Compound & Space group & Case & Method & Remark & Work function φ [eV] \\
\hline
Ir$_3$Rh & I4/mmm & (100) slab, 5.7 Å thick & BLYP & - & 4.78 \\
V$_{11}$Mo & Immm & (001) slab, 12.6 Å thick & HSE06 & - & 4.97 \\
NbMo$_4$SSe$_9$ & - & neutral V$_\text{Se}$ (site 2 of 5) in a sheet, 30-atom host supercell & PBEsol & doubtful & 5.39 \\
MnFe$_3$Co & Cm & (010) slab, 7.9 Å thick & r²SCAN & doubtful & 4.64 \\
PdNi$_4$S$_8$ & F$\bar{4}$3m & (001) slab, 9.4 Å thick & HSE06 & - & 5.73 \\
RuFeIr3 & - & (001) film, about 10 Å thick (on the ordered crystal's own axes), with Pt for the outermost Ir & vdW-DF-C09 & - & 5.32 \\
BaPtIn$_3$ & I4mm & (100) slab, 9.5 Å thick & v2-sregTM & - & 3.63 \\
IrNiCu$_2$ & P4mm & (110) slab, 3.7 Å thick & r²SCAN & - & 4.98 \\
RhAl$_3$ & P6$_3$/mmc & (0001) slab, 11.6 Å thick & PBEsol & - & 3.95 \\
Mg$_2$CuAl & - & film, in (0001) orientation,, thickness t ≈ 13 Å (ordered-cell indices), Cd substitution at the outermost Mg sites & r²SCAN & - & 3.59 \\
LaCu2Zn4 & I4/mmm & (101) surface, 12.1 Å film & PBEsol & - & 4.54 \\
Ru$_4$Ir$_4$Ni & I4/mmm & (001) slab, 7.5 Å thick & optB88-vdW & - & 5.17 \\
HfVGa & - & (100) film, about 9 Å thick (on the ordered crystal's own axes) & PBEsol & - & 3.98 \\
La$_2$Ni$_3$Si$_2$ & C2/m & (001) slab, 11.9 Å thick & r²SCAN+rVV10 & - & 3.77 \\
Y$_3$PTe$_2$ & - & film, in (10$\bar{1}$0) orientation,, with a thickness of about 11 Å, orientation given in the ordered crystal's own axes & r²SCAN & - & 3.48 \\
Ti$_2$PS$_2$ & R$\bar{3}$m & two-dimensional crystal, 2-layer-thick film & LDA & - & 5.82 \\
La$_2$Rh$_2$Au & Cmmm & (110) slab, 3.8 Å thick & HSE06 & doubtful & 2.63 \\
LaRu$_2$Si$_2$N & I4/mmm & (100) slab, 6.1 Å thick & PBEsol & - & 4.29 \\
CoGa2 & I4/mmm & (100) surface, 7.9 Å film & PBEsol & - & 4.59 \\
Ir$_3$Co & Imm2 & (100) slab, 4.0 Å thick & BEEF-vdW & - & 5.09 \\
YSc$_4$Hf & Amm2 & (110) slab, 8.3 Å thick & SCAN+rVV10 & - & 3.30 \\
Ta2ReS5Se & Cm, monoclinic & 2D form, 1 layer & r²SCAN+rVV10 & doubtful & 6.06 \\
Sc$_5$Rh$_6$Ga & Immm & (001) slab, 13.3 Å thick & r²SCAN+SOC & - & 4.04 \\
BaPd2Au4 & I4/mmm & (100) surface, 10.5 Å film & r²SCAN & - & 4.42 \\
IrIn$_2$ & Fm$\bar{3}$m & (110) slab, 11.2 Å thick & optB88-vdW & - & 4.60 \\
La$_2$Ni$_2$Ga & Cmmm & (100) slab, 9.8 Å thick & PBEsol & - & 3.08 \\
Ti3VC2N2 & C2/m & (010) surface, 4.5 Å film & r²SCAN & - & 3.72 \\
MgRuNiAl & F$\bar{4}$3m & (110) slab, 4.2 Å thick & HSE12 & doubtful & 3.90 \\
MoRu$_2$ & P6$_3$/mmc & (0001) slab, 13.0 Å thick & WC & - & 4.85 \\
SrPt$_2$ZnGe & I$\bar{4}$m2 & (100) slab, 6.5 Å thick & HISS & - & 3.92 \\
CuBi & - & two-dimensional crystal & PBEsol & - & 3.78 \\
Fe$_2$Co$_3$ & R$\bar{3}$m & (10$\bar{1}$1) slab, 6.4 Å thick & BEEF-vdW & not the ground state & 4.71 \\